TaBr2F2 (Immm); r2SCAN + spin-orbit coupling; valence spin splitting: 0.00 meV; valence spin splitting coefficient α: 0.00 eV Å; conduction spin splitting: 0.00 meV; conduction spin splitting coefficient α: 0.00 eV Å
Pb2HfO6 (P42/mnm); r2SCAN + spin-orbit coupling; valence spin splitting: 0.00 meV; valence spin splitting coefficient α: 0.00 eV Å; conduction spin splitting: 0.00 meV; conduction spin splitting coefficient α: 0.00 eV Å
NaSr$_{2}$AcO$_{4}$ (P2/m, No. 10); r2SCAN + spin-orbit coupling; valence spin splitting: 0.00 meV; valence spin splitting coefficient α: 0.00 eV Å; conduction spin splitting: 0.00 meV; conduction spin splitting coefficient α: 0.00 eV Å
RbSeH·H$_{2}$O (Cmc2$_{1}$, No. 36); r2SCAN + spin-orbit coupling; valence spin splitting: 0.00 meV; valence spin splitting coefficient α: 0.05 eV Å; conduction spin splitting: 0.00 meV; conduction spin splitting coefficient α: 0.05 eV Å
PtC$_{10}$N$_{2}$H$_{10}$Cl$_{4}$ (C2/m, No. 12); r2SCAN + spin-orbit coupling; valence spin splitting: 0.00 meV; valence spin splitting coefficient α: 0.00 eV Å; conduction spin splitting: 0.00 meV; conduction spin splitting coefficient α: 0.00 eV Å
Na$_{6}$WO$_{6}$ (R-3, No. 148); r2SCAN + spin-orbit coupling; valence spin splitting: 0.00 meV; valence spin splitting coefficient α: 0.00 eV Å; conduction spin splitting: 0.00 meV; conduction spin splitting coefficient α: 0.00 eV Å
GaSe2 (P-1); r2SCAN + spin-orbit coupling; valence spin splitting: 0.00 meV; valence spin splitting coefficient α: 0.00 eV Å; conduction spin splitting: 0.00 meV; conduction spin splitting coefficient α: 0.00 eV Å
LiTlAgBr$_{3}$ (P2$_{1}$/m, No. 11); r2SCAN + spin-orbit coupling; valence spin splitting: 0.00 meV; valence spin splitting coefficient α: 0.00 eV Å; conduction spin splitting: 0.00 meV; conduction spin splitting coefficient α: 0.00 eV Å
C$_{10}$H$_{7}$Br$_{5}$O$_{2}$ (Cc, No. 9); r2SCAN + spin-orbit coupling; valence spin splitting: 4 meV; valence spin splitting coefficient α: 0.05 eV Å; conduction spin splitting: 0.00 meV
Cu$_{2}$Ga$_{2}$SeS$_{3}$ (C2, No. 5); r2SCAN + spin-orbit coupling; valence spin splitting: 1 meV; valence spin splitting coefficient α: 0.08 eV Å; conduction spin splitting: 1 meV; conduction spin splitting coefficient α: 0.13 eV Å
Li$_{2}$Sr$_{2}$Al(PO$_{4}$)$_{3}$ (P2$_{1}$/c, No. 14); r2SCAN + spin-orbit coupling; valence spin splitting: 0.00 meV; valence spin splitting coefficient α: 0.00 eV Å; conduction spin splitting: 0.00 meV; conduction spin splitting coefficient α: 0.00 eV Å
Rb$_{3}$Sc(AsO$_{4}$)$_{2}$ (P-3m1, No. 164); r2SCAN + spin-orbit coupling; valence spin splitting: 0.00 meV; valence spin splitting coefficient α: 0.00 eV Å; conduction spin splitting: 0.00 meV; conduction spin splitting coefficient α: 0.00 eV Å
AgInGeS3 (Cmcm); r2SCAN + spin-orbit coupling; valence spin splitting: 0.00 meV; valence spin splitting coefficient α: 0.00 eV Å; conduction spin splitting: 0.00 meV; conduction spin splitting coefficient α: 0.00 eV Å
Cs$_{2}$MgSnS$_{4}$ (I-4, No. 82); r2SCAN + spin-orbit coupling; valence spin splitting: 15 meV; conduction spin splitting: 0.00 meV
Ba$_{2}$AlNbO$_{6}$ (barium aluminum niobate) (R-3m, No. 166); r2SCAN + spin-orbit coupling; valence spin splitting: 0.00 meV; valence spin splitting coefficient α: 0.00 eV Å; conduction spin splitting: 0.00 meV; conduction spin splitting coefficient α: 0.00 eV Å
CsRb$_{2}$CdCl$_{5}$ (I4/mcm, No. 140); r2SCAN + spin-orbit coupling; valence spin splitting: 0.00 meV; valence spin splitting coefficient α: 0.00 eV Å; conduction spin splitting: 0.00 meV; conduction spin splitting coefficient α: 0.00 eV Å
orthorhombic Ba$_{2}$SiP$_{4}$; r2SCAN + spin-orbit coupling; valence spin splitting: 0.00 meV; valence spin splitting coefficient α: 0.00 eV Å; conduction spin splitting: 0.00 meV; conduction spin splitting coefficient α: 0.00 eV Å
CsRb$_{3}$Cu$_{2}$As$_{2}$ (Pm, No. 6); r2SCAN + spin-orbit coupling; valence spin splitting: 0.00 meV; conduction spin splitting: 0.00 meV; conduction spin splitting coefficient α: 0.08 eV Å
C$_{5}$H$_{6}$F$_{6}$O$_{2}$ (P1, No. 1); r2SCAN + spin-orbit coupling; valence spin splitting: 0.00 meV; conduction spin splitting: 0.00 meV
CaSnP$_{4}$O$_{12}$ (C2/c, No. 15); r2SCAN + spin-orbit coupling; valence spin splitting: 0.00 meV; valence spin splitting coefficient α: 0.00 eV Å; conduction spin splitting: 0.00 meV; conduction spin splitting coefficient α: 0.00 eV Å
Ag$_{8}$SnSe$_{6}$ (Pmn2$_{1}$, No. 31); r2SCAN + spin-orbit coupling; valence spin splitting: 71 meV; valence spin splitting coefficient α: 0.62 eV Å; conduction spin splitting: 0.00 meV; conduction spin splitting coefficient α: 0.17 eV Å
CuAsS$_{2}$ (Pnma, No. 62); r2SCAN + spin-orbit coupling; valence spin splitting: 0.00 meV; valence spin splitting coefficient α: 0.00 eV Å; conduction spin splitting: 0.00 meV; conduction spin splitting coefficient α: 0.00 eV Å
(H$_{3}$O)CF$_{3}$SO$_{3}$ (P2$_{1}$/c, No. 14); r2SCAN + spin-orbit coupling; valence spin splitting: 0.00 meV; valence spin splitting coefficient α: 0.00 eV Å; conduction spin splitting: 0.00 meV; conduction spin splitting coefficient α: 0.00 eV Å
C$_{14}$H$_{14}$N$_{12}$O$_{6}$Zn (P-1, No. 2); r2SCAN + spin-orbit coupling; valence spin splitting: 0.00 meV; valence spin splitting coefficient α: 0.00 eV Å; conduction spin splitting: 0.00 meV; conduction spin splitting coefficient α: 0.00 eV Å